Computed values

[MS2] rhombohedral ordered PbS0.5Se0.5 (R-3m, rhombohedral), (11-20) face, 4.3-Å-thick slab (remark: doubtful: it includes the strain energy of another functional's geometry): surface energy = 0.3 J/m2
[GGA-PBEsol] TiMoN (I41md), (110) surface, 5.9 Å film: surface energy = 3.0 J/m2
[GGA-PBE] Ga2AsBi (R3m): density of states within about 0.2 eV of the Fermi level = 0.093 states/eV per atom
[GGA-PBEsol] tetragonal Ti2Nb2C3N (I4/mmm, tetragonal): volume = 10 Å³/atom
[rev-vdW-DF2] trigonal ordered W0.5Mo0.5Se0.25Te1.75 (P3m1, trigonal): theoretical widest gap near the Fermi level = 0.566 eV, theoretical gap between filled and empty levels = 0.566 eV
[GGA-PBE] YNbO4 (P2/c), (010) surface, 10.8 Å film: electron affinity = 3.6 eV
[rVV10] B2NP (R3m), (11-20) surface, 7.2 Å film: electron affinity = 4.9 eV
[PET-OMat-S (machine-learned potential)] trigonal CaBe2CS (P3m1, trigonal), (11-20) face, 3.4-Å-thick slab: surface energy = 0.5 J/m2
[PET-OMat-S (machine-learned potential)] B2 CoTi, (110) face, 16.9-Å-thick slab: surface energy = 1.7 J/m2
[revPBE] MnP-type palladium monosilicide (Pnma, orthorhombic), (100) face, 8.3-Å-thick slab: density of states at the Fermi level = 0.320 states/eV per atom
[GGA-PBEsol] Na4PdPtAs4 (C2/m): density of states within about 0.4 eV of the Fermi level = 0.181 states/eV per atom
[HSE06@PBE] CuPt-ordered Ga0.5Al0.5As (R3m, rhombohedral): theoretical band gap = 1.6 eV
[PET-MAD-S 1.6 (machine-learned potential)] cubic ordered Zn0.25Cd0.75Te (P-43m, cubic): formation energy = -0.6 eV/atom
[GGA-PBE] trigonal diiron silicide (P-3m1, trigonal), (10-10) face, 10.2-Å-thick slab: work function = 4.6 eV
[GGA-PBE] CuSe2 (Pnnm), (100) surface, 7.6 Å film: density of states within about 0.2 eV of the Fermi level = 0.638 states/eV per atom
[r²SCAN] CsCl-type IrAl: lattice constant a = 2.995 Å [experiment: a = 2.983 Å (CsCl type)]